compound  case  functional  remark  result
gaseous Ni(C2Me2)(CO)2  name: (2-butyne)dicarbonylnickel  binary-encounter-Bethe (BEB) theory on Hartree-Fock orbitals with an ωB97M-V threshold  not checked against measurements; its ionization threshold is unsure  8 eV total electron ionisation (EI) cross-section 0.0192 Å²; 12 eV total electron ionisation (EI) cross-section 1.03 Å²
amorphous In-Ga-O with In:Ga = 3:1  O atom (neighbours Ga at 1.87 Å (which has 5 O), Ga at 1.92 Å (4 O), In at 2.33 Å (6 O), In at 2.45 Å (6 O); 1.84 Å from the defect) at an O vacancy (charge +2; the missing O was bonded to 3 In and 1 Ga; nearest metals In at 2.1 Å, Ga at 2.4 Å, In at 2.5 Å, In at 2.7 Å and Ga at 3.3 Å)  HSE06 ΔSCF on r²SCAN geometries  not checked against measurements; a learned potential made the glass; without the cell's charged background, about 0.2 eV higher per unit of positive charge  ΔBE(O 1s) relative to the O mean in the defect-free film 0.56 eV
complex formation equilibrium NH₂OH + [Co(NH₂OH)₂(H₂O)₄]²⁺ ⇌ [Co(NH₂OH)₃(H₂O)₃]²⁺ + H₂O in aqueous medium  ligand, in any protonation state: hydroxylamine  ωB97M-V/SMD//B3LYP-D4 with 12 explicit outer waters  this method missed its lab check; the method's mean absolute error on like measurements is 2.5 log units  log10 of the stability constant at 25 °C 2.3; standard Gibbs free energy of reaction at 25 °C -13.3 kJ/mol
a-InGaZnO (In:Ga:Zn = 3:1:1)  O atom (bonded to 1 In, 1 Ga and 1 Zn; 2.96 Å from the defect) at an O vacancy (charge +2; the missing O was bonded to 1 In, 1 Ga and 1 Zn; nearest metals In at 2.1 Å, Ga at 2.1 Å, Zn at 2.4 Å, In at 3.2 Å and Ga at 3.3 Å)  DFT-r2SCAN  such values missed their lab check; a learned potential made the glass  nuclear quadrupole coupling constant C_Q of ¹⁷O -3.32 MHz; quadrupolar asymmetry parameter η_Q 0.66